Calculated properties

- free-standing (111) slab of monoclinic (P21/c) HfO2 with 5 cation layers, 1 HCl adsorbed on each surface per 49 Å² cell: r2SCAN+rVV10 (remark: not checked against measurements) average metal–oxygen bond distance for surface O bonded to 4 cations 2.19 Å, average Bader charge of surface O_4c -1.33 e, mean cation–OH bond distance for 2-fold coordinated OH at the surface 2.12 Å, average Bader charge of surface OH bonded to 2 cations -0.68 e